Calculated properties

When LaScO3 (space group P3m1) is calculated with SCAN, the hole eff. mass (directional harmonic avg.) is 2.018 m_e.